## hydroxylated α-cristobalite SiO2(101) with 4.9 single silanols per nm², reaction O-Si(nPr)(OMe)2* + H2O → O-Si(OH)(OMe)2* + C3H8 (co-reactant's ligand exchange; following O-H* + Si(nPr)(OMe)3 → O-Si(nPr)(OMe)2* + MeOH; the grafted Si is bonded to one O of the surface), periodic surface cell, 1.63 nm²
rev-vdW-DF2//r2SCAN+rVV10 results
remark: not checked against measurements
energy of adsorption before reaction, with negative values for bound states: -0.57 eV
E(separated products) − E(separated reactants): -0.98 eV
E(separated products, best site found) − E(separated reactants): -1.04 eV
E(adsorbed products) − E(separated reactants), before desorption: -1.24 eV
product desorption energy: 0.25 eV

## splitting of the germanium–hydrogen bond of GeH(SiH3)F–H (a cluster mimicking SiGe) by the HF2⁻ anion in water, 3 additional explicit water molecules, 1 M etchant, direct pathway without an adduct, not the lowest path found
ωB97M-V/SMD//B3LYP-D4 results
remark: this method missed its lab check; ωB97M-V's barriers for Ge and SiGe are far above those from measured etch rates
largest free energy barrier at 25 °C measured from the reactants or any preceding minimum: 119.1 kJ/mol

## InGaZnO4 (amorphous), Zn atom (bonded to 5 O; 1.93 Å from the defect) at an O vacancy (charge +2; the missing O was bonded to 1 Ga and 2 Zn; nearest metals Zn at 1.9 Å, Ga at 2.1 Å, Zn at 2.6 Å, Zn at 2.8 Å and Zn at 3.3 Å)
HSE06 on r2SCAN geometries results
remark: such values missed their lab check; a learned potential made the glass
C_Q(⁶⁷Zn): 19.2 MHz

## gas-phase reaction InH2Ph → InH + C6H6
ωB97M(2)//PBE0-D3(BJ) results
remark: not checked against measurements
heat of reaction at 298 K (ΔH, negative if exothermic): -10.6 kJ/mol

## S solute at the Σ7(321)[-111] STGB of fcc Cu, one impurity atom per 0.96 nm²
PBEsol results
remark: only its sign in r2SCAN was checked against measurements
Rice-Wang strengthening energy per solute atom (positive = strengthening, negative = embrittling), solute in its most stable site on either fracture surface: -1.35 eV

## [Cu(C2H2N3)(H2O)5]+ in aqueous media, octahedral, doublet, ligand bound by 1 ring N; ligand, in any protonation state: 1,2,4-triazole
ωB97M-V/SMD//B3LYP-D4 with no outer waters results
Cu partial atomic charge (IAO): 1.42 e
intrinsic atomic orbital charge on the 1,2,4-triazole ligand: -0.71 e
⟨q_IAO⟩ of the H₂O ligands: 0.06 e
most positive IAO partial charge among the hydrogen atoms: 0.440 e
Cu atomic spin density: 0.77

## Ti5Si3 in P63/mcm, dissolved Li, rich limits set by the pure elements or spontaneous vacancies, ignoring other compounds
RPBE on r2SCAN geometries results
remark: not checked against measurements
equilibrium E_a for interstitial diffusion from the ground-state site, Ti-rich: 0.83 eV
equilibrium E_a for interstitial diffusion from the ground-state site, Si-rich: 1.94 eV

## amorphous HfO2 with 6.7×10¹⁴ OH/cm², reaction C2H5O* + H2 → EtOH + H* at a full inhibitor layer of ethanol (bound by EtOH + OH* → C2H5O* + H2O; 5.9 per nm²), simulation cell cross-section 1.19 nm²
HSE06-D3(BJ)//r2SCAN+rVV10 results
remark: r2SCAN+rVV10 missed its lab check on layers' densities and losses; one patch of a glass that a learned potential made; the reference surface relaxed to a lower form
surface reaction barrier starting from the adsorbed state: 1.16 eV
transition-state energy relative to the separated reactants: 1.03 eV
reaction energy from the separated reactants to the adsorbed products: 0.87 eV
E(separated products) − E(separated reactants): 1.49 eV
by-product desorption energy: 0.63 eV

## amorphous oxide of Ga and Zn in the atomic ratio 2:1, Ga atom (bonded to 6 O; 2.93 Å from the defect) at interstitial H (charge -1; as a hydroxyl; nearest metals Zn at 2.4 Å, Zn at 2.5 Å, Zn at 2.6 Å, Zn at 2.8 Å and Ga at 2.8 Å)
HSE06 on r2SCAN geometries results
remark: such values missed their lab check; a learned potential made the glass; metals trap two of the electrons, and in HSE06 such forms are almost never as stable as charge +1; includes a lasting rearrangement of the glass
⁷¹Ga quadrupolar coupling constant C_Q: -14.7 MHz

## gaseous Pt(CH2CHCH2)2
PBE0-D3(BJ) results
shortest Pt–C(ligand) distance from the central Pt: 2.100 Å
longest distance from the central Pt to a coordinated C: 2.152 Å
Knizia IAO charge on the central Pt atom: 0.67 e
Bader atomic charge at the Pt centre: 0.30 e

## the Σ51 (117)[1-10] symmetric tilt grain boundary in CsCl-type NiAl
r2SCAN results
remark: not checked against measurements
γ_GB: 1.142 J m-2
areal excess volume: 0.28 Å

## polar orthorhombic (Pca21) ZrO2 with Ti on 6.25% of the cation sites, (111) film at -3% biaxial strain, one quasi-random Zr30Ti2O64 cell, single domain, axis 1 the long one and 3 along the polarization as counted from fluorite
PBEsol results
remark: not checked against measurements
piezoelectric coefficient e33: -2.59 C m⁻²
piezoelectric coefficient e31: -1.29 C m⁻²
piezoelectric coefficient e32: -2.35 C m⁻²
piezoelectric coefficient e15: -0.21 C m⁻²
piezoelectric coefficient e24: 0.89 C m⁻²

## amorphous oxide of In and Ga in the atomic ratio 3:1, random atom, defect-free
LAK ΔSCF on r2SCAN geometries results
remark: not checked against measurements; a learned potential made the glass
O 1s XPS binding energy shift from the oxygen average of the defect-free film, mean of the 5 sites coordinated to 3 In and 1 Ga: 0.32 eV
mean shift in O 1s core-electron binding energy (ΔCEBE) across the 6 sites whose first coordination shell is 4 In, measured from the O average in the defect-free film: 0.10 eV
O 1s XPS binding energy shift from the oxygen average of the defect-free film, mean of the 6 sites coordinated to 1 In and 2 Ga: 0.05 eV

## reaction RuF5* + AlCl2* → RuF4* + AlCl2F* on the Al-terminated RuAl(100) surface
rev-vdW-DF2 results
remark: this method puts whole depositions too far uphill
ΔE of reaction with adsorbates at infinite separation: -2.65 eV

## non-crystalline In–Ga–Zn oxide with [In]:[Ga]:[Zn] = 1:3:2, O vacancy (charge +1; the missing O was bonded to 2 In and 1 Ga; nearest metals In at 1.6 Å, In at 2.3 Å, Ga at 2.8 Å, Zn at 3.3 Å and Ga at 3.4 Å)
LAK on r2SCAN geometries results
remark: not checked against measurements; a learned potential made the glass; this form is never the stable one in HSE06
root-mean-square width of the entire electron spin resonance spectrum arising from indium, gallium and hydrogen hyperfine interactions: 444.0 mT
residual In, Ga and H hyperfine-induced ESR width without the dominant nucleus (SD of the full spectrum about its centre): 34.6 mT
spin-density participation ratio normalised to a cell of about 170 atoms: 0.035

## gaseous Sr(OH)2, name: dihydroxostrontium
ωB97M-V//ωB97X-D3(BJ) results
E(cation//cation) − E(cation//neutral): -0.99 eV
energy change of the anion on relaxation from the neutral geometry: -0.07 eV

## fluorine-doped silicate glass (SiOF) with 7 at% F (Si36F8O68 supercell), one N2 molecule, one cell's bottleneck, 9 Si/9 O ring, center 1.68 Å from nearest undisplaced glass atom, min. contact N–F 2.48 Å
rev-vdW-DF2 on r2SCAN+rVV10 geometries results
remark: not checked against measurements; the glass is a bond-switching model
energy barrier for permeation from the gas phase to the highest saddle point on the most favourable path through the glass: 0.98 eV
migration barrier from the lowest-energy site to the highest saddle point on the most favorable path through the glass: 1.24 eV

## BaPdSb2 in Cmcm, r2SCAN structure, axes a < c < b
r2SCAN + Boltzmann transport with a constant mean free path results
remark: this method missed its lab check; without dispersion, so weakly bound layers or chains may lie too far apart; so anisotropic that a polycrystal's value can lie far from the mean
295 K Hall concentration (unsigned, from the mean Hall coefficient): 0.963 ×10²² cm⁻³
ratio of Hall mobility to mean free path (in nm) at 295 K: 2.29 cm2/V·s

## bare C54-TiSi2(001), reaction [C5H7O2]* + Hf(NMe2)4 → NMe2* + [C5H7O2]Hf(NMe2)3* (Hf(NMe2)4 = tetrakis(dimethylamido)hafnium) at a full inhibitor layer of acetylacetone (enol) (bound by Hacac → C5H7O2* + H*; 2.6 per nm²), 1.57 nm² cell, gas at 10 Pa
transition-state theory on optB88-vdW//r2SCAN+rVV10 results
remark: not checked against measurements; from a constrained structure, not a true saddle; the slab has a lower form; with estimated vibrations
log k (base 10, k in s⁻¹) for the surface reaction from the adsorbed state at 250 °C: -11.2

## bare (110) face of Mo, one impact of a neutral 15 eV Ar atom, incidence ⊥ surface, top-layer Mo 0.87 Å off the incident axis, another Mo 0.84 Å off it at depth 2.1 Å, slab T = 0 K, depth from the top host atom (+ below, − above)
r2SCAN molecular dynamics results
remark: one trajectory, not a mean
depth coordinate of the projectile at time 1.3 fs: -4.14 Å
depth coordinate of the projectile at time 8.9 fs: -3.49 Å
depth coordinate of the projectile at time 16.6 fs: -2.84 Å
depth coordinate of the projectile at time 24.3 fs: -2.19 Å
depth coordinate of the projectile at time 32.9 fs: -1.56 Å
depth coordinate of the projectile at time 37 fs: -1.35 Å

## rearranged form of amorphous Si3N4 with NH2 and NH, after replacing 2.6 NH2 per nm² by F, reaction NH2(surface) + HF(g) → F(surface) + NH3(g), 1.16 nm² cell
rev-vdW-DF2//r2SCAN+rVV10 results
remark: not checked against measurements; its edge-sharing tetrahedra may be unusually reactive; one patch of a glass that a learned potential made
ΔE_r averaged over coverage from 0 to this value: -0.91 eV
mean energy of reaction for raising the coverage from 1.7 per nm² to this value: -0.82 eV

## amorphous phase of Al2SiO5, reaction Al-O + H2O → Al-OH + H-O of one molecule with one Al-O bond, for one 1.87 Å bond chosen as representative, with 5 O around the Al under attack and 4 Al around the leaving O, at 84°, 123° and 138° to the bond
r2SCAN+rVV10 results
remark: a learned potential made the glass; the highest of 2 saddles
ZPE correction to the TS energy (relative to the gas-phase molecule and the empty glass): 0.11 eV

## non-crystalline In–Ga–Zn oxide with [In]:[Ga]:[Zn] = 4:2:3, In atom (with a share of the trapped electrons; neighbours O at 2.13, 2.23, 2.25 and 2.27 Å; nearest metal Zn at 2.78 Å; 1.54 Å from the defect) at an O vacancy holding one H (charge -1; as H on metal; the missing O was bonded to 2 In and 2 Ga; nearest metals In at 1.5 Å, Zn at 1.7 Å, In at 2.3 Å, Ga at 2.8 Å and Ga at 3.7 Å)
LAK ΔSCF on r2SCAN geometries results
remark: not checked against measurements; a learned potential made the glass; metals trap two of the electrons, and in HSE06 such forms are almost never as stable as charge +1; without the cell's charged background, about 0.2 eV higher per unit of positive charge
ΔBE(In 3d) relative to the In mean in the defect-free film: 0.06 eV

## gas-phase reaction MoF6 + SiH3NHSiH3 → Mo(N(SiH3)2)F5 + HF, second reactant: a molecular model of an imide bridge; surface modeled: silicon nitride
CCSD(T)//ωB97X-D3(BJ) results
remark: not checked against measurements
heat of reaction ΔH at 298 K: 2.5 kJ/mol

## Cd3In in Pm-3m
LAK results
remark: not checked against measurements; the lattice has imaginary phonons at 295 K in one or more functionals
spin-summed Fermi surface area: 36.2 Å⁻²
average Fermi velocity: 16.1 ×10⁵ m/s
N(E_F): 0.324 states/(eV atom)

## gas-phase dissociative ionization e⁻ + SnMe2Cl2 → SnMe2Cl + Cl⁺ + 2 e⁻
r2SCAN-D4//ωB97X-D3(BJ) results
remark: not checked against measurements
0 K thermochemical threshold energy: 17.02 eV

## beta-gallium oxide, Fe_Ga center, energetically preferred configuration in each charge state
DD-r2SCAN results
remark: not checked against measurements
relaxation volume in charge state 0: 1.9 Å3

## Al3Ta (tantalum trialuminide) in I4/mmm, (213) slab, outer planes as cut: Al/Ta/Al/Al at depths of 0.0/0.4/0.7/1.1 Å, axes: 3.8 × 3.8 × 8.6 Å
r2SCAN+rVV10//rev-vdW-DF2 results
remark: not checked against measurements
surface formation energy (at mid-range chemical potentials): 2.42 J m-2

## alpha-alumina in R-3c, Pd_Al center, μ_tot(q = -2) = 1 μB, μ_tot(q = -3) = 0 μB
r2SCAN results
remark: such barriers missed their lab check, and real ones can be far lower
classical barrier for electron capture at charge state -2 (configuration-coordinate diagram): 0.03 eV
activation barrier for capture of an electron at charge -2, Marcus model: 0.01 eV

## an extra Mg atom in amorphous sp²-bonded BN, charge +2, Fermi level at mid-gap, mean over cells' lowest sites
r2SCAN+rVV10 on r2SCAN geometries results
remark: not checked against measurements; the glass is a bond-switching model; the glass settled further in some cells
formation energy in the Mg-rich limit (bulk Mg reference): -0.30 eV
solution energy relative to an isolated Mg atom: -2.12 eV

## IrO2 (iridium oxide) in P4_2/mnm
PBEsol + Boltzmann transport results
remark: the same calculation in r2SCAN missed its lab check
λ_a at 295 K, electron mean free path from (ρλ)_a/ρ_ph,a: 15.8 nm
electron mean free path in the c direction at 295 K, as the ρλ product over the electron-phonon resistivity: 14.2 nm
λ_e along a (current-weighted, T = 295 K): 17.9 nm
current-weighted average electronic mean free path in the c direction at 295 K: 14.8 nm

## bare (100) face of W, one impact of a neutral 25 eV He atom, incidence ⊥ surface, top-layer W 1.36 Å off the incident axis, another W 1.23 Å off it at depth 1.5 Å, slab T = 0 K, depth from the top host atom (+ below, − above)
r2SCAN molecular dynamics results
remark: the slab is thin for this impact; one trajectory, not a mean
depth coordinate of the projectile at time 67.2 fs: 14.38 Å